First-principles data

ωB97X-D3(BJ) predicts that gaseous As(NMe2)2 (name: bis(dimethylamido)arsenic) has a central atom–ligand distance d(As–N) of 1.834 Å and a bond angle ∠(N–As–N) of 96 deg. ωB97X-D3(BJ) gives gaseous As(NCO)3⁺ (doublet, cation of: tris(isocyanato)arsine) a central atom–ligand distance d(As–N) of 1.762 Å and a bond angle ∠(N–As–N) of 106 deg. ωB97X-D3(BJ) gives gaseous As(NH2) (name: amidoarsenic) (remark: a ground state's spin is unsure) an As–N distance of 1.831 Å.